Calculated properties

With optB86b-vdW, we obtain for a (001) film of TiPdP (about 11 Å thick (on the ordered crystal's own axes), with Hf for the outermost Ti) a computed band gap of 0.0 eV.

Calculations on MgNi6Ga8 (R-3) with SevenNet-l3i5 (machine-learned potential) yield a formation energy from the elements of -0.4 eV/atom.

Calculations on Sb on the Pd site (SbPd) in CsCl-type PdAl (1 in 16) with HSE06 (remark: doubtful) yield a ΔE_sub of 3.6 eV.

Calculations on a neutral Br vacancy defect (VBr) (site 2 of 2) in Rb4AuBr3 (Cmmm) (32-atom cell) with r2SCAN yield an average outward displacement of the defect's nearest neighbors of 0.038 Å and a maximum atomic displacement in the host lattice of 0.041 Å.

With SevenNet-l3i5 (machine-learned potential), we obtain for a neutral O interstitial in Sr4Ga3Ge (Pmm2) (32-atom cell, from the pure elements) a defect formation energy of -4.1 eV.

Calculations on ScNi2Zn(110) surface (P4/mmm) (6.6 Å film) with LDA yield a work function Φ of 4.3 eV.

With HSE06, we obtain for Sr2Bi2O2Te3(010) surface (C2/m) (4.2 Å film) (remark: doubtful: it includes the strain energy of another functional's geometry) an E_surf of 0.3 J/m2.

With HSE06+D3(BJ), we obtain for Ga3BiSb2Se6Te3 (P31m) (remark: doubtful: it includes the strain energy of another functional's geometry) an energy relative to the composition-weighted average of GaSbSe2Te and GaBiSe2Te in their P3m1 forms of -0.413 meV per atom.

With HSE06, we obtain for neutral Ga on the In site (GaIn) in InGa2As3 (Pmm2) (24-atom cell) a computed largest E_g near the Fermi energy of 0.834 eV and a computed gap between the highest occupied and lowest unoccupied levels of 0.834 eV.

With PET-OMat-S (machine-learned potential), we obtain for Zr5RhZn4(110) surface (P4/mmm) (7.0 Å film) an E_surf of 1.5 J/m2.

Calculations on In on the Sc site (InSc) in Y2Sc2GaN5 (R-3m) (1 in 6) with r2SCAN yield a ΔE_sub of 4.6 eV.

Calculations on a (100)-cut slab of Rh2AgSn2 (about 11 Å thick (on the ordered crystal's own axes), with Co for the outermost Rh) with PBEsol yield a work function Φ of 4.6 eV.

Calculations on NiIn6Bi2(10-10) surface (P-62m) (13.8 Å film) with PBEsol yield an E_surf of 0.4 J/m2.

Calculations on a neutral Si vacancy defect (VSi) in Y3Si (Pnma) (32-atom cell, Y-rich) with PBEsol yield a defect formation energy of 0.9 eV.

Calculations on the (010) surface of Pt2B (Pnnm) (8.4 Å film) with PBEsol yield an E_surf of 2.3 J/m2.

With r2SCAN, we obtain for Mg on the Zn site (MgZn) in Hf4ZnN3 (P63/mmc) (1 in 6) a ΔE_sub of 0.6 eV.

With r2SCAN, we obtain for Ir5In3 (Cmmm) a DOS within ~0.4 eV of E_F of 0.822 states/eV per atom.

With LDA, we obtain for the (10-10) surface of YNi2In (P63/mmc) (3.8 Å film) a DOS within ~0.2 eV of E_F of 0.724 states/eV per atom.

Calculations on a neutral S vacancy defect (VS) (next to 2 Al, 1 Cd and 1 Cu) in CuCdAlS3 (Cm) (36-atom cell, from the pure elements) with PBEsol yield a defect formation energy of 3.5 eV.

Calculations on W on the Ti site (WTi) (site 3 of 3) in Ti3PtSi4 (Pm) (1 in 12) with optB88-vdW yield a DOS within ~0.4 eV of E_F of 0.599 states/eV per atom.

Calculations on Y2NiF8 (C2/m) with SOGGA yield a net magnetization of 0.2 μB per atom.

Calculations on NbTe2 (P63/mmc) with rev-vdW-DF2 (remark: doubtful: it includes the strain energy of another functional's geometry) yield a formation energy from the elements of -0.4 eV/atom.

Calculations on S on the As site (SAs) (site 4 of 4) in Ga3Al2PAs4 (P1) (1 in 12) with PBEsol yield a ΔE_sub of 0.3 eV.

With PBEsol, we obtain for Ni3Pt3Al2 (Fmmm) a DOS within ~0.4 eV of E_F of 0.815 states/eV per atom, a spin polarisation near the Fermi level of -17.81 %, a Hill shear modulus of 100.1 GPa, a polycrystalline Young's modulus (Hill) of 261.6 GPa, a highest spin magnetic moment among all atomic sites of 0.348 μB and a Voigt-Reuss-Hill Poisson ratio ν_VRH of 0.306.

With HSE06, we obtain for Ti2Ir13Rh (Amm2) (far pair) (remark: doubtful: it includes the strain energy of another functional's geometry) a pair binding energy (negative = bound) of 0.148 eV.

With rev-vdW-DF2, we obtain for a (110)-cut slab of Sr2Ir (about 8 Å thick, with Co for the outermost Ir) a DOS within ~0.2 eV of E_F of 1.245 states/eV per atom, a spin polarisation near the Fermi level of -50.97 % and a highest spin magnetic moment among all atomic sites of 1.287 μB.

Calculations on Ga on the Co site (GaCo) (site 2 of 2) in RhCo2Ni3Al6 (Amm2) (1 in 4) with r2SCAN yield a ΔE_sub of 1.4 eV.

Calculations on TlLaInCuCl6 (R3) with PBEsol yield a computed band gap of 1.6 eV.

Calculations on a neutral Al vacancy defect (VAl) (next to 2 As and 2 P) in In2Al3P2As3 (Cm) (30-atom cell, from the pure elements) with PET-OMat-S (machine-learned potential) yield a defect formation energy of 4.2 eV.

With PET-OMat-S+D3(BJ) (machine-learned potential), we obtain for Cs3Ag3As2 (R-3m) a mean atomic volume of 33 Å³ per atom.

With PBEsol, we obtain for BaAgSi(100) surface (Immm) (6.7 Å film) a work function Φ of 3.3 eV.

With PBEsol, we obtain for neutral Ti on the Pt site (TiPt) in TiPtCuAl (F-43m) (32-atom cell) a DOS within ~0.4 eV of E_F of 0.652 states/eV per atom.